DFT results

formula, symmetry, system, method, remark, ⁸⁹Y isotropic hyperfine coupling constant [MHz], ⁸⁹Y uniaxial hyperfine constant (A∥ − a_iso)/2 [MHz]
cubic O3Y2, No. 206, "calcium–fluorine defect pair (Ca_Y–F_O), charge -1, spin 1/2, on the Y site with 6 O at a mean 2.28 Å, about C1 symmetry, nucleus: Y with 5 O at 2.23 to 2.35 Å and 1 F at 2.34 Å, with the most spin", r²SCAN on HSE06 geometries, "hardly checked against measurements for such a metal; the orbital term is left out, and may be large; the isotropic part lacks core polarization", -33.4, -3.66